DFT results

When PdWTi2Si4 (#6) is calculated with r2SCAN, the density of states within about 0.2 eV of the Fermi level is 0.577 states/eV per atom.